Computed values

[HSE06 ΔSCF on r2SCAN geometries] low-density amorphous structure of InGaZnO₄ at 5.53 grams per cubic centimetre, O atom (neighbours Ga at 1.81 Å (which has 4 O), Zn at 1.88 Å (4 O), Zn at 1.95 Å (4 O)), defect-free, melt-quenched sample 6 (remark: not checked against measurements; a learned potential made the glass): core-level O 1s binding-energy shift (relative to its element's mean in the defect-free film) = -0.41 eV